C16H20MnN8O6 in P-1 by r2SCAN+rVV10 → effective density of states in the valence band at 300 K 8.5e+20 per cm³, valence-band separation Ev1 − Ev2 within the VBM spin channel 0.19 eV, absolute VBM↑–VBM↓ separation 1.56 eV
RhCo3Ca6O12 in P-1 by r2SCAN+U → effective density of states in the valence band at 300 K 1.4e+20 per cm³, valence-band separation Ev1 − Ev2 within the VBM spin channel 0.11 eV, absolute VBM↑–VBM↓ separation 0.24 eV
VSnSr2O6 in P21/c by r2SCAN+U → effective density of states in the valence band at 300 K 4.3e+20 per cm³, valence-band separation Ev1 − Ev2 within the VBM spin channel 0.00 eV, absolute VBM↑–VBM↓ separation 1.32 eV
C22H18CuN10O14S4 in P-1 by r2SCAN+rVV10 → effective density of states in the valence band at 300 K 8e+20 per cm³, valence-band separation Ev1 − Ev2 within the VBM spin channel 0.08 eV, absolute VBM↑–VBM↓ separation 0.00 eV
C8H12N6NiO2S2 in P21/c by r2SCAN+rVV10 → effective density of states in the valence band at 300 K 2.5e+20 per cm³, valence-band separation Ev1 − Ev2 within the VBM spin channel 0.02 eV
UCuFrSe3 in Cmcm by r2SCAN+rVV10 → effective density of states in the valence band at 300 K 2.5e+20 per cm³, valence-band separation Ev1 − Ev2 within the VBM spin channel 0.00 eV, absolute VBM↑–VBM↓ separation 0.56 eV
TcNiAcO6 in P312 by r2SCAN+U → effective density of states in the valence band at 300 K 1.5e+20 per cm³, valence-band separation Ev1 − Ev2 within the VBM spin channel 0.00 eV, absolute VBM↑–VBM↓ separation 0.50 eV
Ca5CoO6 in C2/m by r2SCAN+U → effective density of states in the valence band at 300 K 1.1e+20 per cm³, valence-band separation Ev1 − Ev2 within the VBM spin channel 0.13 eV, absolute VBM↑–VBM↓ separation 0.12 eV